DFT results

Crystal	Case	Theory	Remark	Result
(100)-oriented Si₀.₅Ge₀.₅ in the 2×1 dimer reconstruction with one chemisorbed Cl at every dimer atom	N atom (bonded to 2 C and Hf, and to Si of the surface) of intact adsorbed Hf(NMe2)4, coverage 0.82 per nm²	r²SCAN+rVV10	one random arrangement of the alloy; at best metastable, as a reacted form is lower	shortest N–C bond length 1.48 Å; largest bond length d(N–C) 1.49 Å; r(N-Hf) 2.32 Å; N(adsorbate)-Si(surface) bond distance 1.88 Å; height z (z = 0 at the top heavy atom of the adsorbate-free surface) 0.1 Å
low-cristobalite SiO₂ (101) facet terminated by single silanols at 4.9/nm²	N atom (in C4H13N2OV; bonded to 2 C and V; one of 2 alike) of the adsorbed product of the step O-V(NMe2)3* + H2O → O-V(NMe2)2(OH)* + HNMe2 (earlier: V(NMe2)4 binds at O-H and loses NMe2 as HNMe2), coverage 0.61 per nm²	r²SCAN+rVV10	the product may have lower forms	shortest N–C bond length 1.44 Å; largest bond length d(N–C) 1.46 Å; r(N-V) 1.82 Å; height z (z = 0 at the top heavy atom of the adsorbate-free surface) 2.6 Å